When barium tellurate (BaTeO4) [No. 216] is calculated with PBE, the frequency of the lowest Γ-point optical mode (negative values denote imaginary frequencies) is -191.0 cm-1.
We ran PET-OMAD-S+D3(BJ) (machine-learned potential) on 1T-tin diselenide [No. 164] and found that its frequency of the lowest Γ-point optical mode (negative values denote imaginary frequencies) is 145.8 cm-1.
When rhombohedral bismuth selenide [No. 166] (under an applied pressure of 3 GPa) is calculated with MACE-MPA-0+D3(BJ) (machine-learned potential), the frequency of the lowest Γ-point optical mode (negative values denote imaginary frequencies) is 50.14 cm-1.
When CaPd2As2 [No. 139] (ε_biax = +3% in the (001) plane) is calculated with SevenNet-l3i5 (machine-learned potential), the frequency of the lowest Γ-point optical mode (negative values denote imaginary frequencies) is -47.10 cm-1.
We ran PET-OMAD-S (machine-learned potential) on ZrMoN2 [P-6m2] and found that its frequency of the lowest Γ-point optical mode (negative values denote imaginary frequencies) is 150.9 cm-1.
When PtNiAl2 [P4/mmm] is calculated with optB88-vdW, the frequency of the lowest Γ-point optical mode (negative values denote imaginary frequencies) is 91.74 cm-1.
We ran PET-OMat-S (machine-learned potential) on Li4Sr [P63/mmc] and found that its frequency of the lowest Γ-point optical mode (negative values denote imaginary frequencies) is 51.68 cm-1.
When SnGe [No. 186] is calculated with SCAN, the frequency of the lowest Γ-point optical mode (negative values denote imaginary frequencies) is 41.81 cm-1.
When La2FeAlO6 [No. 123] is calculated with PET-OMat-S (machine-learned potential), the frequency of the lowest Γ-point optical mode (negative values denote imaginary frequencies) is 73.57 cm-1.
When NiRhCo2 [P3m1] is calculated with SevenNet-l3i5 (machine-learned potential), the frequency of the lowest Γ-point optical mode (negative values denote imaginary frequencies) is 83.05 cm-1.
When SrReSbBi [No. 139] is calculated with MACE-MPA-0 (machine-learned potential) (remark: doubtful: it relaxed to a cell whose proportions differ from the given one's by over 8%), the frequency of the lowest Γ-point optical mode (negative values denote imaginary frequencies) is -100.5 cm-1.
When MgNiZn [Imma] is calculated with SevenNet-l3i5 (machine-learned potential), the frequency of the lowest Γ-point optical mode (negative values denote imaginary frequencies) is 52.86 cm-1.
We ran PBEsol on PtNi3 [No. 221] (fixed MnNi3 cell) and found that its frequency of the lowest Γ-point optical mode (negative values denote imaginary frequencies) is 185.2 cm-1.
When MoNi2Al [No. 225] is calculated with MACE-MPA-0 (machine-learned potential), the frequency of the lowest Γ-point optical mode (negative values denote imaginary frequencies) is 116.5 cm-1.
We ran EAM (force field) on TiCo2Ta [No. 123] (remark: not the ground state) and found that its frequency of the lowest Γ-point optical mode (negative values denote imaginary frequencies) is -44.52 cm-1.
We ran PBE on LuNi2Ge2 [I4/mmm] and found that its frequency of the lowest Γ-point optical mode (negative values denote imaginary frequencies) is 68.98 cm-1.